We ran HSE06 on a Sc substitutional on Bi in tetradymite-type Bi2Te2Se (R-3m) (1 out of 14) (remark: doubtful: it includes the strain energy of another functional's geometry) and found that its energy of substitution is -3.3 eV.
We ran r2SCAN+rVV10 on a neutral vacancy on the Ca sublattice in calcium rhodium gallium germanide CaRh2GaGe (I4mm) (25-site supercell) and found that its D(E) averaged from about 0.4 eV below to about 0.4 eV above E_F is 0.397 states/eV per atom.
When an In substitutional on Pt in platinum sulfide PtS (P4_2/mmc) (1 out of 16) is calculated with GFN1-xTB (tight binding) (remark: doubtful: it relaxed to a cell whose proportions differ from the given one's by over 8%), the calculated highest occupied to lowest unoccupied eigenvalue gap is 0.000 eV.
When the (001) facet of lanthanum vanadium oxide LaVO4 (I4_1/a) (11.9-Å-thick slab) is calculated with LDA, the electron affinity (EA) is 4.1 eV.
When a Cu substitutional on Ag in strontium scandium silver telluride SrScAgTe3 (P2_1/m) (1 out of 4) is calculated with r2SCAN+D3(BJ), the calculated largest E_g near the Fermi energy is 0.548 eV and the calculated highest occupied to lowest unoccupied eigenvalue gap is 0.548 eV.
We ran HSE06 on the (100) surface of GaAl2As3 (Cmc21) (12.0 Å film) and found that its electron affinity (EA) is 3.7 eV.
We ran HSE06 on a neutral vacancy on the O sublattice (next to 1 Nb and 1 Ti) in potassium titanium niobium oxide K3TiNb2O9 (P-3m1) (30-atom supercell, referenced to the pure elements) (remark: doubtful: it includes the strain energy of another functional's geometry) and found that its energy of formation is -2.2 eV.
We ran r2SCAN on a neutral Rh-on-Pt antisite (next to 4 Pt and 8 Rh) in intermetallic Rh3Pt5 (C2) (Pt-rich environment, 32 atoms per supercell) and found that its energy of formation is 0.0 eV.
When the (100) surface of In8Al (I4/mmm) (5.1 Å film) is calculated with PBEsol, the γ_surf is 0.6 J/m2.
We ran r2SCAN on the yttrium scandium nitride YScN2 (R3m) and found that its calculated largest E_g near the Fermi energy is 0.368 eV and its calculated highest occupied to lowest unoccupied eigenvalue gap is 0.368 eV.
We ran PBEsol on Rb2Cs2AsI (Cm) and found that its calculated E_g is 0.0 eV.
We ran HSE06 on a neutral Ag self-interstitial in intermetallic Ba2MgAg3Zn4 (P-4m2) (30-atom supercell, referenced to the pure elements) (remark: doubtful: it includes the strain energy of another functional's geometry) and found that its energy of formation is 0.7 eV.
We ran r2SCAN on Bi3LiO4At2 (Amm2) and found that its mean atomic volume is 22 Å^3/atom.
When Co4Zn (I4/m) is calculated with PBEsol, the polycrystalline shear wave velocity is 3.061 km/s and the elastic-constant Debye temperature T_D is 461.3 K.
When the (010) surface of PbCd3S4 (Cm) (8.4 Å film) is calculated with r2SCAN, the electron affinity (EA) is 3.6 eV.
We ran r2SCAN+rVV10 on intermetallic AgRh3Pt5 (Fmm2) and found that its calculated E_g is 0.0 eV.
We ran HSE06 on the (101) facet of lanthanum gold oxide LaAuO (P4/nmm) (3.5-Å-thick slab) and found that its calculated minimum direct band gap is 2.281 eV.
When the Cd3Mg2SSe4(11-20) surface (R3m) (8.4-Å-thick slab) is calculated with PBEsol, the γ_surf is 0.4 J/m2.
We ran HSE06 on the intermetallic Nb3Ru(001) surface (Cmcm) (6.8-Å-thick slab) and found that its vacuum work function is 4.5 eV.
We ran HSE06 on an As substitutional on Ge in palladium platinum germanide PdPtGe (P6_3mc) (1 out of 12) (remark: doubtful: it includes the strain energy of another functional's geometry) and found that its energy of substitution is 0.5 eV.
We ran r2SCAN on a neutral vacancy on the Zr sublattice (next to 1 Bi and 11 Zr) in intermetallic Zr8Bi (I4/mmm) (Zr-rich environment, 27 atoms per supercell) and found that its energy of formation is 2.3 eV.
When intermetallic Pt2PdNi3 (P3m1) is calculated with PET-OMat-S (machine-learned potential), the C44 is 63.25 GPa, the polycrystalline Poisson's ratio ν (Hill average) is 0.333, the longitudinal wave speed c_L in a polycrystal is 4.699 km/s, the polycrystalline shear wave velocity is 2.352 km/s and the elastic-constant Debye temperature T_D is 330.4 K.
When a thin film exposing the (101) face of intermetallic Ag2In (roughly 8 Å in thickness, a {610} face of the cubic parent, outermost indium substituted with gold) is calculated with r2SCAN, the D(E) averaged from about 0.2 eV below to about 0.2 eV above E_F is 0.311 states/eV per atom.
We ran PBEsol on the (11-20) surface of KPtF6 (R-3m) (11.4 Å film) and found that its γ_surf is 0.1 J/m2.
When Hf6ZrNbN8 (C2) is calculated with PET-OMat-S (machine-learned potential), the mean atomic volume is 12 Å^3/atom.
We ran MACE-MPA-0 (machine-learned potential) on the half-Heusler NiTiSb(110) surface (10.4-Å-thick slab) and found that its γ_surf is 1.3 J/m2.
We ran rVV10 on a sheet of Mg2Ga2S5 (P-3m1) (2 layers) and found that its average electron effective mass is 0.18 m0.
We ran MGGAC on a two-dimensional structure of SnMgAt4 (C2/m) (1-layer slab) and found that its calculated E_g is 2.4 eV.
We ran SG4 on a neutral Zr interstitial in HfZrTiPd4As4 (P1) (33-atom cell, from the pure elements) (remark: doubtful: it includes the strain energy of another functional's geometry) and found that its energy of formation is -2.2 eV.
We ran PBEsol on B substituting for Si (next to 2 Ge and 2 Si) in Si2GeSn (Pmm2) (under +1.5% of biaxial strain in the (001) plane ({001} on the underlying tetragonal axes), 25% B) and found that its lattice constant a is 4.117 Å, its b is 4.142 Å, its c-axis lattice parameter is 5.383 Å, its mean dopant–neighbour distance over the 4 closest atoms is 2.144 Å and its relative variation of the volume per atom is -5.704 %.
We ran MACE-MPA-0 (machine-learned potential) on intermetallic MgSc2Pd3 (P4/mmm) and found that its mean atomic volume is 18 Å^3/atom.
When ScWN3 (P21/m) is calculated with HSE06, the lattice constant a is 5.318 Å, the b is 3.475 Å, the c-axis lattice parameter is 7.903 Å, the crystallographic density D_x is 6.481 g/cm³, the mean nearest-neighbour distance is 1.900 Å and the lattice angle β of the conventional cell is 108.2 deg.